Relaxed structures from a DFT study of Al on Si's site at the Si core of the Lomer edge dislocation in SiC (F-43m)

They can include metastable forms and reference structures, such as a clean host or a free molecule. Learned potentials proposed many of the starting structures, and made any amorphous part.

The defect in the dipole's cell (AlC280Si279, net moment 1 μB), relaxed in r2SCAN:
560
Lattice="15.3561 -15.482 -1.5404 15.3562 15.482 1.5401 0 0 12.3218" pbc="T T T"
Si 15.317 -13.821 0
C 13.917 -12.654 0
C 16.972 -12.726 0.001
Si 15.747 -9.398 0.001
Si 18.825 -9.44 0.002
Si 12.738 -9.321 0.001
Si 9.729 -9.209 0.001
C 14.276 -8.266 0
C 17.311 -8.303 0
C 20.421 -8.335 -0.007
C 8.188 -8.197 0.001
C 11.271 -8.209 0.001
Si 6.648 -5.165 0
Si 9.726 -5.165 0
Si 12.735 -5.074 0
Si 15.731 -4.989 0
Si 18.818 -4.945 0
Si 21.965 -4.875 0
Si 25.122 -4.875 0
C 8.187 -4.182 0
C 5.178 -4.063 0
C 11.197 -4.062 0
C 14.164 -3.908 0.001
C 17.213 -3.859 0
C 20.338 -3.788 0
C 26.75 -3.788 0
C 23.544 -3.689 0
Si 7.037 -1.046 -0.002
Si 9.338 -1.046 -0.002
Si 4.174 -0.684 -0.001
Si 12.201 -0.684 -0.001
Si 1.126 -0.583 0.001
Si 15.249 -0.583 0.001
Si 18.354 -0.515 0
Si 28.734 -0.515 0
Si 21.55 -0.364 0
Si 25.538 -0.364 0
C 15.069 -14.907 1.541
Si 14.073 -11.565 1.541
Si 17.121 -11.63 1.541
C 18.745 -10.562 1.541
C 15.66 -10.491 1.541
C 12.676 -10.376 1.541
Si 8.188 -7.186 1.541
Si 11.273 -7.189 1.541
Si 14.287 -7.197 1.541
Si 17.324 -7.191 1.541
Si 20.43 -7.195 1.541
Si 23.544 -7.2 1.541
C 6.641 -6.179 1.541
C 9.734 -6.179 1.541
C 12.778 -6.12 1.541
C 15.786 -6.082 1.541
C 18.863 -6.069 1.541
C 21.987 -6.029 1.541
Si 8.187 -3.18 1.54
Si 5.25 -3.02 1.54
Si 11.125 -3.02 1.54
Si 14.04 -2.823 1.541
Si 17.094 -2.758 1.541
Si 20.255 -2.664 1.541
Si 26.833 -2.665 1.541
Si 23.544 -2.535 1.541
C 6.772 -2.055 1.539
C 9.603 -2.055 1.539
C 3.93 -1.762 1.541
C 12.445 -1.762 1.541
C 15.463 -1.671 1.541
C 18.557 -1.611 1.541
C 28.53 -1.611 1.541
C 21.77 -1.479 1.541
C 25.317 -1.479 1.541
Si 6.247 1.418 1.532
Si 10.128 1.418 1.533
Si 3.054 1.597 1.542
Si 13.32 1.597 1.542
Si 16.415 1.661 1.541
Si 19.438 1.757 1.541
Si 27.65 1.757 1.54
Si 22.255 2.085 1.54
Si 24.833 2.085 1.541
C 8.187 2.284 1.469
C 4.792 2.653 1.542
C 11.582 2.653 1.543
C 14.759 2.755 1.541
C 17.814 2.828 1.541
C 20.701 3.047 1.541
C 26.387 3.047 1.541
C 23.544 3.321 1.541
Si 12.906 6.042 1.543
Si 15.984 6.084 1.541
Si 18.993 6.161 1.541
Si 22.002 6.273 1.541
C 8.188 7.117 1.543
C 11.31 7.147 1.534
C 14.42 7.179 1.54
C 17.455 7.216 1.541
C 20.461 7.272 1.541
Si 18.996 10.407 1.541
Si 12.913 10.537 1.54
Si 16 10.492 1.541
C 14.518 11.623 1.54
C 17.567 11.574 1.541
Si 6.605 5.963 1.554
Si 9.77 5.963 1.554
Si 15.317 -13.821 3.081
C 13.917 -12.654 3.081
C 16.972 -12.726 3.08
Si 15.747 -9.398 3.08
Si 18.825 -9.44 3.079
Si 12.738 -9.321 3.081
Si 9.729 -9.209 3.081
C 14.276 -8.266 3.081
C 17.311 -8.303 3.081
C 20.421 -8.335 3.088
C 8.188 -8.197 3.081
C 11.271 -8.209 3.081
Si 6.649 -5.165 3.081
Si 9.726 -5.165 3.081
Si 12.735 -5.074 3.081
Si 15.731 -4.989 3.081
Si 18.818 -4.945 3.081
Si 21.965 -4.875 3.081
Si 25.122 -4.875 3.081
C 8.187 -4.181 3.081
C 5.178 -4.062 3.081
C 11.197 -4.062 3.081
C 14.164 -3.908 3.081
C 17.213 -3.858 3.081
C 20.338 -3.788 3.081
C 26.75 -3.788 3.081
C 23.544 -3.689 3.081
Si 7.039 -1.048 3.081
Si 9.335 -1.048 3.081
Si 4.18 -0.68 3.081
Si 12.195 -0.68 3.081
Si 1.128 -0.583 3.081
Si 15.247 -0.583 3.081
Si 18.353 -0.515 3.081
Si 28.735 -0.515 3.081
Si 21.55 -0.364 3.081
Si 25.538 -0.364 3.081
C 5.901 0.369 3.081
C 10.474 0.368 3.081
C 2.803 0.513 3.081
C 13.572 0.513 3.081
C 16.662 0.575 3.081
C 19.76 0.672 3.081
C 27.328 0.673 3.081
C 22.725 1.068 3.081
C 24.362 1.068 3.081
Al 8.187 3.635 3.081
Si 4.908 3.778 3.081
Si 11.467 3.778 3.081
Si 14.61 3.852 3.081
Si 17.658 3.917 3.081
Si 20.609 4.098 3.081
Si 26.478 4.098 3.081
Si 23.544 4.286 3.081
C 6.522 4.842 3.081
C 9.853 4.841 3.081
C 12.986 4.92 3.081
C 16.071 4.991 3.081
C 19.055 5.106 3.081
C 22.014 5.268 3.081
C 25.074 5.268 3.081
Si 11.302 8.287 3.081
Si 14.408 8.29 3.081
Si 17.444 8.284 3.081
Si 20.458 8.293 3.081
C 12.869 9.413 3.081
C 15.945 9.4 3.081
C 18.954 9.362 3.081
C 9.745 9.453 3.081
Si 14.637 12.724 3.081
Si 17.691 12.659 3.081
C 16.268 13.811 3.081
C 15.068 -14.907 4.621
Si 14.075 -11.565 4.621
Si 17.126 -11.633 4.62
C 18.763 -10.561 4.62
C 15.666 -10.491 4.621
C 12.678 -10.376 4.621
Si 8.188 -7.186 4.621
Si 11.273 -7.189 4.621
Si 14.288 -7.197 4.621
Si 17.324 -7.192 4.621
Si 20.43 -7.195 4.622
Si 23.544 -7.202 4.617
C 6.64 -6.179 4.621
C 9.735 -6.179 4.621
C 12.778 -6.12 4.621
C 15.787 -6.082 4.621
C 18.863 -6.069 4.624
C 21.987 -6.031 4.622
Si 8.187 -3.18 4.622
Si 5.25 -3.02 4.622
Si 11.125 -3.02 4.622
Si 14.04 -2.823 4.621
Si 17.094 -2.758 4.621
Si 20.255 -2.664 4.621
Si 26.833 -2.665 4.621
Si 23.544 -2.535 4.621
C 6.772 -2.055 4.623
C 9.603 -2.055 4.623
C 3.93 -1.762 4.621
C 12.445 -1.762 4.621
C 15.463 -1.671 4.621
C 18.557 -1.611 4.621
C 28.53 -1.611 4.621
C 21.771 -1.479 4.621
C 25.317 -1.479 4.621
Si 6.247 1.419 4.629
Si 10.128 1.418 4.63
Si 3.055 1.597 4.62
Si 13.32 1.597 4.62
Si 16.415 1.661 4.621
Si 19.438 1.757 4.621
Si 27.65 1.757 4.621
Si 22.255 2.085 4.621
Si 24.833 2.085 4.621
C 4.793 2.653 4.619
C 11.582 2.653 4.62
C 14.759 2.755 4.621
C 17.814 2.828 4.621
C 20.701 3.047 4.621
C 26.387 3.047 4.621
C 23.544 3.321 4.621
Si 6.605 5.963 4.608
Si 9.77 5.963 4.608
Si 12.906 6.042 4.62
Si 15.984 6.084 4.621
Si 18.994 6.161 4.621
Si 22.002 6.273 4.621
C 8.188 7.117 4.619
C 11.31 7.147 4.628
C 14.42 7.179 4.622
C 17.455 7.216 4.621
C 20.461 7.273 4.621
Si 18.996 10.408 4.621
Si 12.913 10.537 4.622
Si 16 10.493 4.621
C 14.519 11.623 4.622
C 17.567 11.574 4.621
C 8.188 2.284 4.693
Si 15.315 -13.821 6.161
C 13.917 -12.653 6.161
C 16.97 -12.726 6.161
Si 15.749 -9.398 6.161
Si 18.829 -9.443 6.16
Si 12.739 -9.321 6.161
Si 9.73 -9.209 6.161
C 20.432 -8.35 6.161
C 14.278 -8.266 6.161
C 17.315 -8.305 6.161
C 8.188 -8.198 6.161
C 11.271 -8.21 6.161
Si 6.648 -5.165 6.162
Si 9.727 -5.165 6.162
Si 12.736 -5.075 6.161
Si 15.732 -4.99 6.161
Si 18.819 -4.945 6.162
Si 21.966 -4.876 6.161
Si 25.122 -4.876 6.161
C 8.187 -4.182 6.162
C 5.178 -4.063 6.162
C 11.197 -4.063 6.162
C 14.164 -3.908 6.161
C 17.213 -3.859 6.162
C 20.338 -3.788 6.162
C 26.749 -3.789 6.162
C 23.544 -3.69 6.162
Si 7.037 -1.046 6.164
Si 9.338 -1.046 6.164
Si 4.174 -0.684 6.163
Si 12.201 -0.683 6.163
Si 1.126 -0.583 6.161
Si 15.249 -0.583 6.161
Si 18.354 -0.515 6.161
Si 28.734 -0.515 6.161
Si 21.55 -0.364 6.161
Si 25.538 -0.364 6.161
C 5.886 0.362 6.167
C 10.489 0.361 6.167
C 2.799 0.513 6.161
C 13.576 0.513 6.161
C 16.663 0.575 6.161
C 19.76 0.672 6.161
C 27.327 0.673 6.161
C 22.725 1.068 6.161
C 24.362 1.068 6.161
Si 8.188 3.596 6.15
Si 4.91 3.758 6.157
Si 11.466 3.758 6.157
Si 14.606 3.849 6.16
Si 17.656 3.916 6.161
Si 20.608 4.098 6.161
Si 26.479 4.099 6.161
Si 23.544 4.286 6.161
C 6.598 4.786 6.155
C 9.777 4.786 6.156
C 12.968 4.921 6.16
C 16.065 4.991 6.161
C 19.053 5.106 6.161
C 22.013 5.268 6.161
C 25.075 5.268 6.161
Si 11.301 8.287 6.162
Si 14.407 8.29 6.162
Si 17.444 8.284 6.161
Si 20.458 8.293 6.161
C 12.868 9.413 6.164
C 15.944 9.399 6.162
C 18.953 9.362 6.161
C 9.744 9.451 6.162
Si 14.637 12.724 6.162
Si 17.691 12.659 6.161
C 16.268 13.811 6.161
C 15.068 -14.907 7.702
Si 14.075 -11.565 7.702
Si 17.125 -11.633 7.702
C 18.762 -10.561 7.701
C 15.666 -10.491 7.702
C 12.679 -10.376 7.702
Si 8.188 -7.186 7.702
Si 11.274 -7.19 7.702
Si 14.289 -7.198 7.701
Si 17.326 -7.193 7.701
Si 20.435 -7.201 7.701
Si 23.544 -7.202 7.701
C 6.64 -6.18 7.702
C 9.735 -6.18 7.702
C 12.779 -6.121 7.701
C 15.789 -6.084 7.701
C 18.867 -6.073 7.701
C 21.988 -6.033 7.701
Si 8.187 -3.181 7.702
Si 5.249 -3.021 7.702
Si 11.126 -3.021 7.702
Si 14.042 -2.825 7.702
Si 17.095 -2.757 7.701
Si 20.255 -2.664 7.702
Si 26.832 -2.665 7.702
Si 23.544 -2.535 7.702
C 6.771 -2.056 7.703
C 9.604 -2.056 7.703
C 3.927 -1.764 7.703
C 12.447 -1.764 7.703
C 15.463 -1.671 7.701
C 18.558 -1.611 7.702
C 28.529 -1.611 7.701
C 21.771 -1.479 7.702
C 25.317 -1.479 7.702
Si 6.224 1.425 7.701
Si 10.151 1.425 7.701
Si 3.047 1.595 7.701
Si 13.328 1.595 7.701
Si 16.417 1.661 7.701
Si 19.438 1.757 7.702
Si 27.65 1.758 7.701
Si 22.255 2.085 7.701
Si 24.833 2.085 7.702
C 8.187 2.391 7.706
C 4.781 2.654 7.701
C 11.594 2.654 7.701
C 14.761 2.756 7.702
C 17.814 2.829 7.702
C 20.701 3.047 7.702
C 26.387 3.047 7.701
C 23.544 3.321 7.702
Si 6.623 5.953 7.697
Si 9.752 5.953 7.697
Si 12.902 6.039 7.701
Si 15.982 6.083 7.701
Si 18.992 6.161 7.701
Si 22.002 6.273 7.701
C 8.188 7.115 7.7
C 11.299 7.132 7.701
C 14.416 7.177 7.701
C 17.453 7.215 7.701
C 20.46 7.272 7.701
Si 18.995 10.407 7.702
Si 12.913 10.537 7.703
Si 15.999 10.492 7.702
C 14.518 11.623 7.702
C 17.567 11.574 7.702
Si 15.315 -13.821 9.242
C 13.917 -12.653 9.242
C 16.97 -12.726 9.242
Si 15.749 -9.398 9.242
Si 18.829 -9.443 9.243
Si 12.739 -9.321 9.242
Si 9.73 -9.209 9.242
C 20.432 -8.35 9.242
C 14.278 -8.266 9.242
C 17.315 -8.305 9.242
C 8.188 -8.198 9.242
C 11.271 -8.21 9.242
Si 6.648 -5.166 9.242
Si 9.727 -5.166 9.242
Si 12.736 -5.075 9.242
Si 15.732 -4.99 9.241
Si 18.819 -4.945 9.241
Si 21.966 -4.876 9.242
Si 25.122 -4.876 9.242
C 8.187 -4.183 9.242
C 5.177 -4.064 9.242
C 11.198 -4.063 9.242
C 14.165 -3.909 9.242
C 17.214 -3.859 9.241
C 20.338 -3.788 9.241
C 26.749 -3.789 9.241
C 23.544 -3.69 9.241
Si 7.037 -1.046 9.242
Si 9.337 -1.046 9.242
Si 4.173 -0.684 9.242
Si 12.201 -0.684 9.242
Si 1.125 -0.584 9.242
Si 15.25 -0.584 9.242
Si 18.354 -0.515 9.242
Si 28.733 -0.515 9.242
Si 21.55 -0.364 9.242
Si 25.538 -0.364 9.242
C 5.894 0.369 9.242
C 10.481 0.369 9.242
C 2.799 0.512 9.242
C 13.576 0.512 9.242
C 16.663 0.575 9.242
C 19.76 0.673 9.242
C 27.327 0.673 9.242
C 22.725 1.068 9.242
C 24.362 1.068 9.242
Si 8.188 3.605 9.242
Si 4.907 3.759 9.242
Si 11.468 3.759 9.242
Si 14.607 3.849 9.242
Si 17.656 3.916 9.242
Si 20.608 4.098 9.242
Si 26.479 4.099 9.242
Si 23.544 4.286 9.242
C 6.598 4.787 9.242
C 9.777 4.787 9.242
C 12.969 4.921 9.242
C 16.065 4.991 9.242
C 19.053 5.106 9.242
C 22.013 5.268 9.242
C 25.075 5.268 9.242
Si 11.296 8.281 9.242
Si 14.405 8.288 9.242
Si 17.442 8.284 9.242
Si 20.457 8.292 9.242
C 9.743 9.449 9.242
C 12.864 9.408 9.242
C 15.942 9.398 9.242
C 18.952 9.361 9.242
Si 14.636 12.725 9.242
Si 17.689 12.657 9.242
C 16.268 13.811 9.242
C 15.068 -14.907 10.782
Si 14.075 -11.566 10.782
Si 17.126 -11.633 10.783
C 18.763 -10.561 10.783
C 15.666 -10.491 10.782
C 12.678 -10.376 10.782
Si 8.188 -7.186 10.782
Si 11.273 -7.189 10.782
Si 14.288 -7.198 10.782
Si 17.325 -7.192 10.782
Si 20.43 -7.195 10.781
Si 23.544 -7.202 10.786
C 6.64 -6.18 10.782
C 9.735 -6.18 10.782
C 12.778 -6.121 10.782
C 15.787 -6.083 10.782
C 18.863 -6.069 10.779
C 21.987 -6.031 10.781
Si 8.187 -3.181 10.781
Si 5.249 -3.022 10.782
Si 11.126 -3.021 10.781
Si 14.042 -2.825 10.782
Si 17.095 -2.758 10.782
Si 20.255 -2.665 10.782
Si 26.833 -2.665 10.782
Si 23.544 -2.535 10.782
C 6.771 -2.056 10.78
C 9.604 -2.056 10.781
C 3.927 -1.764 10.781
C 12.448 -1.764 10.781
C 15.464 -1.671 10.782
C 18.558 -1.611 10.782
C 28.529 -1.611 10.782
C 21.771 -1.479 10.782
C 25.317 -1.479 10.782
Si 6.224 1.425 10.783
Si 10.151 1.425 10.783
Si 3.047 1.595 10.783
Si 13.328 1.595 10.783
Si 16.417 1.661 10.782
Si 19.438 1.757 10.782
Si 27.65 1.758 10.782
Si 22.255 2.085 10.782
Si 24.833 2.085 10.782
C 8.188 2.391 10.778
C 4.781 2.654 10.782
C 11.594 2.654 10.783
C 14.761 2.756 10.782
C 17.814 2.829 10.782
C 20.701 3.047 10.782
C 26.387 3.047 10.782
C 23.544 3.321 10.782
Si 6.623 5.953 10.786
Si 9.752 5.953 10.787
Si 12.902 6.039 10.783
Si 15.982 6.083 10.782
Si 18.992 6.161 10.782
Si 22.002 6.273 10.782
C 8.188 7.115 10.783
C 11.299 7.132 10.783
C 14.416 7.177 10.782
C 17.453 7.215 10.782
C 20.46 7.272 10.782
Si 18.995 10.407 10.782
Si 12.912 10.537 10.781
Si 15.999 10.492 10.782
C 14.518 11.623 10.781
C 17.566 11.572 10.782
C 5.886 0.361 12.317
C 10.489 0.361 12.317
C 2.799 0.512 12.323
C 13.576 0.513 12.323
C 16.663 0.575 12.322
C 19.76 0.672 12.322
C 27.327 0.672 12.322
C 22.725 1.068 12.322
C 24.362 1.068 12.322
Si 8.188 3.596 12.334
Si 4.91 3.758 12.327
Si 11.466 3.758 12.327
Si 14.606 3.849 12.324
Si 17.656 3.916 12.323
Si 20.608 4.098 12.322
Si 26.479 4.099 12.322
Si 23.544 4.286 12.322
C 6.598 4.786 12.328
C 9.778 4.786 12.328
C 12.968 4.921 12.324
C 16.065 4.991 12.323
C 19.053 5.106 12.322
C 22.013 5.268 12.322
C 25.075 5.268 12.322
Si 11.301 8.287 12.322
Si 14.407 8.29 12.322
Si 17.443 8.284 12.322
Si 20.458 8.293 12.322
C 12.868 9.413 12.32
C 15.944 9.399 12.322
C 18.953 9.361 12.322
C 9.744 9.451 12.322
Si 14.636 12.724 12.322
Si 17.689 12.657 12.322
C 16.267 13.811 12.322
